Relaxed structures from a DFT study of CH3 adsorbed on Si-terminated tetragonal WSi2(112) precovered with 8.0 Cl per nm²

They can include metastable forms and reference structures, such as a clean host or a free molecule. Learned potentials proposed many of the starting structures, and made any amorphous part.

A slab (CCl10H3Si60W24), relaxed in rev-vdW-DF2 with the first 48 atoms held:
98
Lattice="12.8777 0 0 -3.2607 9.6582 0 0 0 25" pbc="T T F"
Si 3.079 3.092 6
Si 9.518 3.092 6
Si -0.154 6.311 6
Si 6.285 6.311 6
Si 3.051 9.531 6
Si 9.49 9.531 6
Si 5.51 2.3 6.67
Si 11.949 2.3 6.67
Si 2.276 5.519 6.67
Si 8.715 5.519 6.67
Si -0.957 8.739 6.67
Si 5.482 8.739 6.67
W 1.479 1.485 7.322
W 7.918 1.485 7.322
W 4.685 4.705 7.322
W 11.124 4.705 7.322
W 1.451 7.924 7.322
W 7.89 7.924 7.322
Si 3.887 0.671 7.973
Si 10.326 0.671 7.973
Si 0.654 3.89 7.973
Si 7.093 3.89 7.973
Si 3.86 7.109 7.973
Si 10.299 7.109 7.973
Si 3.085 3.098 8.643
Si 9.524 3.098 8.643
Si -0.148 6.317 8.643
Si 6.29 6.317 8.643
Si 3.057 9.537 8.643
Si 9.496 9.537 8.643
W 5.493 2.283 9.294
W 11.932 2.283 9.294
W 2.26 5.503 9.294
W 8.699 5.503 9.294
W -0.973 8.722 9.294
W 5.465 8.722 9.294
Si 1.462 1.468 9.946
Si 7.901 1.468 9.946
Si 4.668 4.688 9.946
Si 11.107 4.688 9.946
Si 1.435 7.907 9.946
Si 7.874 7.907 9.946
Si 3.893 0.676 10.616
Si 10.332 0.676 10.616
Si 0.66 3.896 10.616
Si 7.099 3.896 10.616
Si 3.866 7.115 10.616
Si 10.304 7.115 10.616
W 3.066 3.087 11.237
W 9.51 3.091 11.245
W 3.048 9.528 11.244
W 9.488 9.527 11.237
W -0.155 6.306 11.255
W 6.287 6.308 11.26
Si 2.231 5.527 11.902
Si 8.715 5.505 11.888
Si -0.93 8.706 11.911
Si 5.485 8.759 11.879
Si 5.498 2.29 12.011
Si 11.936 2.286 12.016
Si 1.454 1.496 12.716
Si 11.11 4.668 12.66
Si 1.457 7.921 12.69
Si 7.874 1.47 12.788
Si 4.67 4.672 12.759
Si 7.869 7.896 12.768
W 3.888 7.137 13.118
W 10.329 7.138 13.138
W 3.903 0.686 13.204
W 10.342 0.676 13.206
W 7.139 3.943 13.199
W 0.698 3.957 13.214
Si 3.103 3.081 13.811
Si 9.469 3.058 13.842
Si 6.212 6.297 13.841
Si 3.037 9.475 13.836
Si 9.455 9.524 13.791
Si -0.63 5.928 14.348
Si 2.519 5.459 14.475
Si 8.614 5.818 14.502
Si 5.487 8.802 14.503
Si -1.126 9 14.511
Cl 0.041 2.804 15.428
Si 4.647 1.427 15.47
Si 11.097 1.398 15.51
Cl 6.294 3.063 15.451
Cl -0.848 5.741 16.417
Cl 2.605 5.68 16.534
Cl 9.779 2.739 16.584
Cl 8.402 5.882 16.577
Cl 5.415 8.5 16.57
Cl -1.241 8.988 16.589
H 8.792 9.033 16.658
Cl 5.585 0.101 16.805
Cl 3.42 2.456 16.83
C 11.68 0.361 16.967
H 12.479 0.887 17.508
H 10.828 0.216 17.644

A slab (CCl10H3Si60W24), relaxed in rev-vdW-DF2 with the first 48 atoms held:
98
Lattice="12.8777 0 0 -3.2607 9.6582 0 0 0 25" pbc="T T F"
Si 3.079 3.092 6
Si 9.518 3.092 6
Si -0.154 6.311 6
Si 6.285 6.311 6
Si 3.051 9.531 6
Si 9.49 9.531 6
Si 5.51 2.3 6.67
Si 11.949 2.3 6.67
Si 2.276 5.519 6.67
Si 8.715 5.519 6.67
Si -0.957 8.739 6.67
Si 5.482 8.739 6.67
W 1.479 1.485 7.322
W 7.918 1.485 7.322
W 4.685 4.705 7.322
W 11.124 4.705 7.322
W 1.451 7.924 7.322
W 7.89 7.924 7.322
Si 3.887 0.671 7.973
Si 10.326 0.671 7.973
Si 0.654 3.89 7.973
Si 7.093 3.89 7.973
Si 3.86 7.109 7.973
Si 10.299 7.109 7.973
Si 3.085 3.098 8.643
Si 9.524 3.098 8.643
Si -0.148 6.317 8.643
Si 6.29 6.317 8.643
Si 3.057 9.537 8.643
Si 9.496 9.537 8.643
W 5.493 2.283 9.294
W 11.932 2.283 9.294
W 2.26 5.503 9.294
W 8.699 5.503 9.294
W -0.973 8.722 9.294
W 5.465 8.722 9.294
Si 1.462 1.468 9.946
Si 7.901 1.468 9.946
Si 4.668 4.688 9.946
Si 11.107 4.688 9.946
Si 1.435 7.907 9.946
Si 7.874 7.907 9.946
Si 3.893 0.676 10.616
Si 10.332 0.676 10.616
Si 0.66 3.896 10.616
Si 7.099 3.896 10.616
Si 3.866 7.115 10.616
Si 10.304 7.115 10.616
W 9.509 3.092 11.221
W 3.054 9.521 11.236
W 9.477 9.525 11.245
W 3.084 3.092 11.283
W -0.156 6.312 11.256
W 6.275 6.306 11.251
Si 2.274 5.503 11.899
Si 8.695 5.516 11.88
Si 5.433 8.739 11.935
Si -0.988 8.751 11.879
Si 11.942 2.288 12.011
Si 5.515 2.251 12.057
Si 1.416 7.906 12.535
Si 7.955 1.516 12.601
Si 4.736 4.74 12.702
Si 1.458 1.485 12.776
Si 11.097 4.673 12.81
Si 7.842 7.87 12.769
W 10.29 7.141 13.12
W 3.9 0.617 13.187
W 10.339 0.683 13.2
W 0.696 3.935 13.177
W 7.166 3.945 13.185
W 3.84 7.176 13.186
Si 9.523 3.091 13.804
Si 3.057 3.206 13.826
Si -0.245 6.312 13.829
Si 9.478 9.502 13.822
Si 6.025 6.049 14.342
Si 2.491 8.976 14.403
Si 2.201 5.674 14.537
Si 8.726 5.67 14.479
Si 5.714 8.592 14.487
Si -1.041 8.864 14.516
Si 4.467 1.916 15.21
Cl 6.533 2.717 15.347
Cl -0.141 3.069 15.437
Si 11.086 1.461 15.459
Cl 5.484 5.569 16.335
Cl 8.915 5.755 16.545
Cl 2.374 8.897 16.502
Cl 2.011 5.471 16.607
Cl -1.057 8.558 16.58
Cl 5.618 8.784 16.556
Cl 12.073 0.225 16.843
Cl 9.807 2.5 16.778
C 3.915 2.116 16.984
H 2.899 1.708 17.091
H 3.905 3.189 17.226
H 4.587 1.591 17.675

A slab (CCl10H3Si60W24), relaxed in rev-vdW-DF2 with the first 48 atoms held:
98
Lattice="12.8777 0 0 -3.2607 9.6582 0 0 0 25" pbc="T T F"
Si 3.079 3.092 6
Si 9.518 3.092 6
Si -0.154 6.311 6
Si 6.285 6.311 6
Si 3.051 9.531 6
Si 9.49 9.531 6
Si 5.51 2.3 6.67
Si 11.949 2.3 6.67
Si 2.276 5.519 6.67
Si 8.715 5.519 6.67
Si -0.957 8.739 6.67
Si 5.482 8.739 6.67
W 1.479 1.485 7.322
W 7.918 1.485 7.322
W 4.685 4.705 7.322
W 11.124 4.705 7.322
W 1.451 7.924 7.322
W 7.89 7.924 7.322
Si 3.887 0.671 7.973
Si 10.326 0.671 7.973
Si 0.654 3.89 7.973
Si 7.093 3.89 7.973
Si 3.86 7.109 7.973
Si 10.299 7.109 7.973
Si 3.085 3.098 8.643
Si 9.524 3.098 8.643
Si -0.148 6.317 8.643
Si 6.29 6.317 8.643
Si 3.057 9.537 8.643
Si 9.496 9.537 8.643
W 5.493 2.283 9.294
W 11.932 2.283 9.294
W 2.26 5.503 9.294
W 8.699 5.503 9.294
W -0.973 8.722 9.294
W 5.465 8.722 9.294
Si 1.462 1.468 9.946
Si 7.901 1.468 9.946
Si 4.668 4.688 9.946
Si 11.107 4.688 9.946
Si 1.435 7.907 9.946
Si 7.874 7.907 9.946
Si 3.893 0.676 10.616
Si 10.332 0.676 10.616
Si 0.66 3.896 10.616
Si 7.099 3.896 10.616
Si 3.866 7.115 10.616
Si 10.304 7.115 10.616
W 3.072 3.093 11.226
W -0.163 6.308 11.247
W 3.039 9.529 11.245
W 9.493 9.519 11.237
W 9.523 3.092 11.283
W 6.286 6.313 11.254
Si 2.247 5.525 11.898
Si 8.712 5.503 11.899
Si -0.998 8.739 11.93
Si 5.449 8.75 11.877
Si 5.506 2.285 12.012
Si 11.954 2.247 12.063
Si 7.858 7.905 12.533
Si 1.511 1.513 12.599
Si 11.175 4.741 12.698
Si 7.898 1.484 12.78
Si 4.662 4.683 12.787
Si 1.398 7.843 12.824
W 3.858 7.135 13.118
W 10.34 0.613 13.19
W 3.898 0.688 13.204
W 0.723 3.944 13.173
W 7.129 3.937 13.18
W 10.284 7.176 13.186
Si 3.09 3.09 13.795
Si 9.484 3.23 13.821
Si 6.202 6.314 13.829
Si 3.038 9.493 13.817
Si -0.375 6.045 14.316
Si 8.93 8.96 14.41
Si 2.429 5.516 14.524
Si 8.641 5.687 14.542
Si -0.732 8.594 14.48
Si 5.401 8.852 14.516
Si 10.949 1.955 15.136
Cl 0.116 2.717 15.367
Cl 6.277 3.084 15.441
Si 4.651 1.457 15.462
Cl -0.875 5.589 16.333
C 2.547 5.678 16.398
Cl 8.822 8.91 16.5
Cl 8.48 5.474 16.607
Cl 5.385 8.517 16.574
Cl -0.81 8.786 16.552
H 3.601 5.556 16.692
H 2.226 6.699 16.663
Cl 5.658 0.225 16.841
Cl 3.379 2.467 16.82
H 1.922 4.954 16.934
Cl 10.267 2.109 17.066

A slab (Cl10Si60W24), relaxed in rev-vdW-DF2 with the first 48 atoms held:
94
Lattice="12.8777 0 0 -3.2607 9.6582 0 0 0 25" pbc="T T F"
Si 3.079 3.092 6
Si 9.518 3.092 6
Si -0.154 6.311 6
Si 6.285 6.311 6
Si 3.051 9.531 6
Si 9.49 9.531 6
Si 5.51 2.3 6.67
Si 11.949 2.3 6.67
Si 2.276 5.519 6.67
Si 8.715 5.519 6.67
Si -0.957 8.739 6.67
Si 5.482 8.739 6.67
W 1.479 1.485 7.322
W 7.918 1.485 7.322
W 4.685 4.705 7.322
W 11.124 4.705 7.322
W 1.451 7.924 7.322
W 7.89 7.924 7.322
Si 3.887 0.671 7.973
Si 10.326 0.671 7.973
Si 0.654 3.89 7.973
Si 7.093 3.89 7.973
Si 3.86 7.109 7.973
Si 10.299 7.109 7.973
Si 3.085 3.098 8.643
Si 9.524 3.098 8.643
Si -0.148 6.317 8.643
Si 6.29 6.317 8.643
Si 3.057 9.537 8.643
Si 9.496 9.537 8.643
W 5.493 2.283 9.294
W 11.932 2.283 9.294
W 2.26 5.503 9.294
W 8.699 5.503 9.294
W -0.973 8.722 9.294
W 5.465 8.722 9.294
Si 1.462 1.468 9.946
Si 7.901 1.468 9.946
Si 4.668 4.688 9.946
Si 11.107 4.688 9.946
Si 1.435 7.907 9.946
Si 7.874 7.907 9.946
Si 3.893 0.676 10.616
Si 10.332 0.676 10.616
Si 0.66 3.896 10.616
Si 7.099 3.896 10.616
Si 3.866 7.115 10.616
Si 10.304 7.115 10.616
W 3.066 3.085 11.237
W 3.041 9.527 11.242
W 9.488 9.528 11.233
W 9.522 3.092 11.291
W -0.154 6.312 11.258
W 6.283 6.309 11.252
Si 2.24 5.531 11.895
Si 8.708 5.513 11.89
Si -0.934 8.709 11.916
Si 5.466 8.754 11.868
Si 5.504 2.283 12.022
Si 11.944 2.286 12.017
Si 11.142 4.699 12.64
Si 1.439 1.487 12.738
Si 1.451 7.917 12.71
Si 7.856 7.889 12.749
Si 7.889 1.488 12.787
Si 4.664 4.668 12.761
W 3.886 7.138 13.116
W 10.317 7.147 13.14
W 10.339 0.64 13.164
W 3.902 0.684 13.213
W 7.127 3.946 13.192
W 0.713 3.971 13.207
Si 3.112 3.078 13.809
Si 6.207 6.299 13.833
Si 3.05 9.478 13.829
Si 9.417 9.518 13.803
Si 9.475 3.228 13.86
Si -0.581 5.991 14.305
Si 2.544 5.45 14.472
Si 8.603 5.815 14.522
Si 5.507 8.789 14.499
Si -1.172 9.043 14.521
Si 10.98 1.917 15.145
Cl 0.04 2.906 15.436
Si 4.66 1.411 15.479
Cl 6.315 3.031 15.461
Cl -0.746 5.881 16.392
Cl 2.669 5.655 16.53
Cl 8.468 5.756 16.599
Cl 5.514 8.49 16.559
Cl -1.51 9.123 16.583
Cl 5.577 0.056 16.801
Cl 3.434 2.432 16.844
Cl 10.453 1.824 17.126
